Simulation summary

- gaseous GaMe2(OiPr)⁻, doublet, anion of: isopropoxodimethylgallium: ωB97X-D3(BJ) Hirshfeld atomic charge of Ga 0.11 e, sum of Hirshfeld atomic charges within each CH3 ligand -0.32 e, OiPr Hirshfeld charge -0.47 e, Hirshfeld spin density on Ga 0.71, lowest Hirshfeld ligand spin population ρ_s(CH3) 0.10, highest Hirshfeld spin population on one methyl ligand 0.11